Simulation summary

At the DD-RSH-CAM level, Zn in an interstitial position (Zn$_{\mathrm{i}}$) in ZrHfO$_{4}$ (Cmmm, no. 65) (remark: a lower state may be missing; a less sure level; a charge may not be stable; this method missed its lab check on levels) shows a PL band width W(300 K) for hole capture by the +1 state of 0.73 eV.
According to PBEsol on HSE06 geometries, a missing In atom (VIn) in bixbyite In$_{2}$O$_{3}$ (Ia$\bar{3}$, no. 206) (charge +2, spin 3/2, on the In site with 6 O at a mean 2.19 Å, about C2 symmetry, nucleus: In with 6 O at 2.12 to 2.47 Å, 4.16 Å from the atom with the most spin, mean of 2 alike) (remark: a lower, rearranged state exists; the state is in doubt; the ground state is unsure; not a gapped ground state in this method) has a quadrupolar coupling constant C$_{Q}$ of ¹¹⁵In of 201 MHz and an atomic spin population (Voronoi partitioning) of 0.000 electrons.
At the DFT-PBEsol level, the band of the symmetric Si-Cl stretch of Cl bonded to Si (mixed with the skeletal bend at Si bonded to C, two Cl and O; one mode per cell) at the reacting site after the step O-H* + Si(nPr)Cl3 → O-Si(nPr)Cl2* + HCl on α-cristobalite SiO2(101) with 4.9 single silanols per nm² (1.6 nm² cell) (remark: not checked against measurements; the product may have lower forms; rough, from few k-points) shows an in-plane infrared intensity I$_{x}$ + I$_{y}$ per cell of 110 km/mol.
At the HSE06 ΔSCF on r2SCAN+rVV10 geometries level, a Cl atom (in Cl2Hf; bonded to Hf, and to Al of the surface; one of 2 alike) of the adsorbed product of the step HfCl3* → HfCl2* + Cl* (earlier: HfCl4 dissociates at its bond to Cl) on pristine α-Al$_{2}$O$_{3}$(0001) (at a coverage of 0.73/nm²) (remark: its lab check passed, but had no case like this; the product may have lower forms) shows a Cl 2p3/2 BE (vs. E$_{vac}$ of the adsorbate-free surface, one-point calibration to experiment) of 205.13 eV.
At the transition-state theory on HSE06-D3(BJ)//r2SCAN+rVV10 level, the reaction O-H* + HfCl4 → O-HfCl3* + HCl at a full inhibitor layer of trimethoxy(propyl)silane (bound by Si(nPr)(OMe)3 + H* → SiC5H13O2* + CH4O; 2.5 per nm²), less one molecule per cell, on OH-terminated amorphous HfO$_{2}$ (6.7 OH nm⁻²) (surface cell area 1.19 nm², p = 10 Pa) (remark: not checked against measurements; one patch of a glass that a learned potential made; with estimated vibrations) shows an Arrhenius E$_{a}$ of the reaction from the adsorbed state at 250 °C of 0.72 eV, a log10 of the first-order rate constant for reaction of the adsorbed species, in s⁻¹, at 250 °C of 6.2, a log10 of the reverse rate constant in s⁻¹ at 250 °C of 8.1, an E$_{a}$ for desorption of the gaseous product (Arrhenius, 250 °C) of 0.33 eV, a log10 of the rate coefficient for desorption of the gaseous product in s⁻¹ at 250 °C of 11.1 and a log10 of the fraction of impinging molecules that react at 250 °C of 0.0.
According to DFT-r2SCAN, a Ga atom (bonded to 4 O at 1.83 to 1.88 Å) (the lower in coupling of 2 such) in amorphous InGaZnO4 of low density (4.75 g/cm³) (defect-free, quenched sample 3) (remark: such values missed their lab check; a learned potential made the glass) has a ⁷¹Ga QCC (C_Q) of -9.4 MHz and a quadrupole asymmetry parameter η of 0.32.
At the PBEsol on r2SCAN geometries level, Cu solute atom at an W lattice site, coherent TB on (112), in W (Im$\bar{3}$m, no. 229) (remark: not checked against measurements) shows an E$_{seg}$ at the site nearest the fault plane, negative for binding of 0.032 eV and an E$_{seg}$ at the most stable site near the fault, negative for binding of -0.464 eV.
According to optB88-vdW on rev-vdW-DF2 geometries, an ordered monolayer of the phosphonic acid C8H19O3P (R-PO(OH)2 → RPO3H* + ½ H2, R = octyl) on bare Mo(110) (remark: this kind of calculation missed its lab check) has a most favourable monolayer density in terms of energy per molecule (of 3.58, 4.09 and 4.77) of 4.77 molecules/nm².
According to DFT-r2SCAN, Co replacing Al (CoAl) in Al$_{3}$YN$_{4}$ (Cm, no. 8) (chemically ordered alloy, 2a site, 4 N neighbors, mean bond length 1.96 Å) has a no. of unpaired electrons for defect charge +2 of 4, a no. of unpaired electrons for defect charge +1 of 5, a no. of unpaired electrons for defect charge 0 of 4, a no. of unpaired electrons for defect charge -1 of 3, a no. of unpaired electrons for defect charge -2 of 2 and a local magnetic moment on the Co atom in charge state +2, within its PAW sphere of 2.44 μ_B.
At the HSE06 ΔSCF on r2SCAN+rVV10 geometries level, a surface Si atom (bonded to 3 Ge, and to O of the adsorbate; 2.8 Å below the adsorbate-free surface's top heavy atom) beside reacted H2O2 (split into O (on Si), OH (on Si) and H2O (with OH from the slab, with no bond to the surface)) on Si$_{0.5}$Ge$_{0.5}$(100) surface with OH bound to the Si atom and H to the Ge atom of each dimer, on alternating sides of the row (at a coverage of 0.82/nm²) (remark: one random arrangement of the alloy; other products may be lower) shows a Si 2p3/2 BE (vs. E$_{vac}$ of the adsorbate-free surface, one-point calibration to experiment) of 104.62 eV and a ΔE$_{B}$(Si 2p3/2) relative to the substrate line of 0.89 eV.
At the HSE06 on r2SCAN geometries level, an In atom (bonded to 5 O at 2.06 to 2.28 Å) in amorphous InZnO_x (In/Zn = 2/1) (defect-free, melt-quenched sample 1) (remark: such values missed their lab check, which had only other elements; a learned potential made the glass) shows a ¹¹⁵In C_Q of -271 MHz.
According to HSE06 ΔSCF on r2SCAN geometries, a Ga substitutional (GaC) in diamond (C) (charge -1, atom: C with 3 C at 1.50 Å and 1 Ga at 1.78 Å, 1.8 Å from the defect) (remark: such values missed their lab check) has a C 1s BE shift vs. pristine crystal of -2.87 eV.
At the CCSD(T)//ωB97X-D3(BJ) level, the gas-phase dissociative ionization e⁻ + Zr(OMe)2 → Zr(OMe)⁺ + OCH3 + 2 e⁻ (remark: not checked against measurements; a ground state's spin is unsure) shows a thermochemical threshold E$_{th}$(0 K) of 11.05 eV.
According to r2SCAN+rVV10, Cu(110) slab, initially bare, with F surface coverage of 22.3 atoms per square nanometre (0.72 nm² slab cell) (remark: a rebuilt layer, which a real surface needn't reach) has a broken backbonds per supercell of 24.
At the transition-state theory on r2SCAN+rVV10 level, the reaction Mo(C6H6)2 → C12H11Mo* + H* (by C-H scission, on the surface's metal atoms) at a full inhibitor layer of aniline (bound by aniline → C6H6N* + ½ H2; 4.5 per nm²) on clean TiN(100) (surface cell area 1.78 nm², p = 10 Pa) (remark: not checked against measurements; a spectator ligand has slipped on or left its metal; with estimated vibrations) shows an Arrhenius E$_{a}$ of the reaction from the adsorbed state at 250 °C of 4.04 eV, a log10 of the attempt frequency for reaction from the adsorbed state in s⁻¹ at 250 °C of 12.7 and a log10 of the first-order rate constant for reaction of the adsorbed species, in s⁻¹, at 250 °C of -26.2.
According to r2SCAN+rVV10, the reaction O-H* + Ti(NMe2)4 → O-Ti(NMe2)3* + HNMe2 (Ti(NMe2)4 = tetrakis(dimethylamido)titanium) at a full inhibitor layer of bis(dimethylamino)dimethylsilane (bound by SiMe2(NMe2)2 + H* → SiC4H12N* + C2H7N; 2.0 per nm²) on OH-terminated amorphous TiO$_{2}$ (4.1 OH nm⁻²) (in-plane cell area 1.46 nm²) (remark: not checked against measurements; one patch of a glass that a learned potential made) has an apparent barrier (transition state vs. separated reactants) of -0.51 eV, an activation barrier from the adsorbed state of 0.36 eV, a ΔE, separated reactants → adsorbed products of -0.83 eV and a ΔE$_{r}$ for non-interacting reactants going to non-interacting products of -0.89 eV.
According to r2SCAN+rVV10, HfSiO$_{4}$ (amorphous) (over 5 supercells of 108 atoms each) (remark: a learned potential made the glass) has a theoretical median Γ-point band gap including tail states of 4.67 eV.
At the r2SCAN+rVV10 level, a vacancy of S beside a vacancy of S in the same plane in free-standing monolayer MoSSe (Janus 2H) (remark: the same atoms are lower as another defect; such values missed their lab check) shows a charge-state transition level (+/0) referenced to the VBM of -0.07 eV, a donor ionization energy (+/0) of 1.74 eV, an absolute (+1/0) transition level (vacuum level = 0) of -5.95 eV, an acceptor ionization energy (0/-) of 1.42 eV, a charge-state transition level (0/-) under the CBM of 0.25 eV and an absolute (0/-1) transition level (vacuum level = 0) of -4.46 eV.
At the HSE06//r2SCAN+rVV10 level, beta-Si$_{3}$N$_{4}$(0001) initially bearing 6.0 × 10¹⁴ F/cm² and 6.0 × 10¹⁴ NH/cm², with one N replaced by 3 F at each of 4.0 × 10¹⁴ sites/cm² (1.50 nm² slab cell) (remark: a rebuilt layer, which a real surface needn't reach) shows a shift of the vacuum level from the unmodified surface, relative to the potential deep in the slab of 1.29 eV.
At the transition-state theory on ωB97M-V//r2SCAN+rVV10 level, the reaction PH2(tBu) → PH(tBu)* + H* (opening one of the surface's Si-Si bonds; PH2(tBu) = (tert-butyl)phosphine) on Cl-terminated Si(100)-(2×1), one Cl per surface dimer atom (surface cell area 1.18 nm², p = 10 Pa) (remark: r2SCAN+rVV10 missed its lab check on sticking probabilities; the product can fall back, so it assumes a further step that takes 1 s; with estimated vibrations) shows a base-10 logarithm of the per-site net rate in s⁻¹ at 150 °C, assuming no competing reactions of -18.3, a base-10 logarithm of the per-site net rate in s⁻¹ at 250 °C, assuming no competing reactions of -17.4, a base-10 logarithm of the per-site net rate in s⁻¹ at 350 °C, assuming no competing reactions of -16.9 and a base-10 logarithm of the per-site net rate in s⁻¹ at 450 °C, assuming no competing reactions of -16.6.
According to rev-vdW-DF2, Ru(CH2C(CH)CH2)(CO)3 adsorbed on Ru(0001) precovered with 12.6 O per nm² (1.59 nm² cell) (remark: this method missed its lab check on clean surfaces) has an E$_{f}$ (vs. Ru(s), CH$_{4}$(g), H$_{2}$O(g), H$_{2}$(g)) of 10.88 eV.
At the r2SCAN+rVV10 level, a wurtzite-phase GaN (0001) layer between two grounded N-terminated HfN (111) contacts (monodomain ferroelectric 8 cation layers thick, rocksalt-structured HfN strained to be commensurate with it, sharp interfaces) (remark: not checked against measurements; an electrode reconstructed) shows an ε$_{zz}$ at the film center (relative to bulk at the same in-plane lattice) of 0.0 %.
According to DFT-r2SCAN, an O atom (bonded to 2 In, 1 Ga and 1 Zn; 2.83 Å from the defect) at interstitial H (charge -1; as H on metal; nearest metals Zn at 1.6 Å, In at 1.8 Å, In at 3.2 Å, In at 3.4 Å and Ga at 3.5 Å) in amorphous In-Ga-Zn oxide (In:Ga:Zn = 2:1:1) (remark: not checked against measurements; a learned potential made the glass; usually not the lowest form at this charge; includes a lasting rearrangement of the glass; without the cell's charged background, about 0.2 eV higher per unit of positive charge; with the core hole its sign may differ) has an initial-state O 1s core-level binding energy shift relative to the O average in the defect-free film of -0.01 eV and an O 1s BE shift (initial state only, same atom, defective minus pristine) of -0.17 eV.
At the r2SCAN+rVV10 level, the ligand transfer F* + Hhfac → hfac* + HF, which hands hfac to the added Zr atom (originally bonded to 6 F) on β-ZrF$_{4}$(100) plus one ZrF$_{4}$ formula unit (1.54 nm² slab cell) (remark: not checked against measurements) shows a pre-reaction adsorption energy, negative for a bound state of -1.20 eV, an energy change of reaction, separated reactants to products after desorption of -0.54 eV and an energy of reaction from the isolated reactants to the adsorbed products, without desorption of -0.19 eV.
According to HISS, a Si DB with three O nearest neighbours near the Si(111)/SiO$_{2}$ interface (model #2) (a-SiO$_{2}$ side of interface 1, d = 1.2 Å) (remark: one site in one model; one charge is only metastable; a nearby site is lower; a lower state of another sort isn't counted; the same calculation in HSE06 missed its lab check) has a Fermi energy relative to the Si VBM at which charge states 0 and -1 are equally stable of 1.96 eV.
According to rev-vdW-DF2, the reaction Hf(NH3)I3* → Hf(NH2)(HI)I2* on Hf/N-terminated HfN(100) (remark: this method puts whole depositions too far uphill; the program warned about an electronic state) has a ΔE of reaction with adsorbates at infinite separation of 0.87 eV.
According to TASK, a Si dangling bond back-bonded to three N atoms near the interface of Si$_{3}$N$_{4}$ on the polar faces of GaN (interface 2 between GaN (N face, (000$\bar{1}$)) and amorphous Si$_{3}$N$_{4}$, 5.1 Å into the Si$_{3}$N$_{4}$) (remark: one site in one model; the glass itself may hold the carrier; the same calculation in HSE06 missed its lab check) has a 0/-1 CTL relative to the GaN VBM of 2.77 eV.
According to harmonic transition-state theory on optB88-vdW//rev-vdW-DF2, the dissociation of adsorbed CH$_{3}$CHC into adsorbed CH$_{2}$CHC and H on Mo/N-terminated β-Mo$_{2}$N(001) (remark: the same calculation in rev-vdW-DF2 missed its lab check on barriers) has a log10 k$_{fwd}$ (s⁻¹) at 200 °C of 5.4, a log10 k$_{fwd}$ (s⁻¹) at 300 °C of 6.7 and a log10 k$_{fwd}$ (s⁻¹) at 400 °C of 7.6.
At the rev-vdW-DF2 level, the dissociation of adsorbed CH$_{3}$CO into adsorbed CH$_{3}$C and O on Co(0001) shows a C–O distance in the transition state, breaking bond of 1.77 Å, a TS imaginary mode frequency with a frozen slab (absolute value) of 482 cm-1, a Bader charge on the adsorbate in the transition state (net) of -0.94 e and a ZPE(TS) − ZPE(reactant state) of -0.05 eV.
At the transition-state theory with Eckart tunneling on PBE0-D3(BJ)//ωB97X-D3(BJ) level, the reaction of RhCl(CO)$_{2}$ with Si$_{2}$H$_{6}$ to form Rh(SiH$_{3}$)(CO)$_{2}$ and SiH$_{3}$Cl in the gas phase (remark: not checked against measurements; in ωB97M-V at 300 °C it's limited by collisions, so only an upper bound; overstated, as the saddle lies below the reactants) shows a log10 of the bimolecular rate constant in cm³/(molecule·s) at 100 °C (high-pressure limit) of -9.5, a log10 of the bimolecular rate constant in cm³/(molecule·s) at 200 °C (high-pressure limit) of -9.4, a log10 of the bimolecular rate constant in cm³/(molecule·s) at 300 °C (high-pressure limit) of -9.4 and a log10 of the bimolecular rate constant in cm³/(molecule·s) at 400 °C (high-pressure limit) of -9.4.
According to DFT-r2SCAN, Be replacing Nb at the peak of the γ-surface path for a 1/2[1$\bar{1}$1] displacement on (110) in Nb (Im$\bar{3}$m, no. 229) has a net atomic charge of Be from Bader analysis, site nearest the fault plane of -0.14 e, a nearest-neighbour distance of Be at the site closest to the fault plane of 2.653 Å, a Bader charge on Be in the bulk-like region far from the fault of -0.13 e, a d$_{NN}$(Be) far from the fault of 2.804 Å and a relaxation volume far from the fault of -7.2 Å3.
At the B2GP-PLYP-D3(BJ)//ωB97X-D3(BJ) level, the gas-phase ion-pair formation e⁻ + ZnPh → Zn⁺ + Ph⁻ + e⁻ (remark: not checked against measurements) shows a thermochemical threshold E$_{th}$(0 K) of 9.34 eV.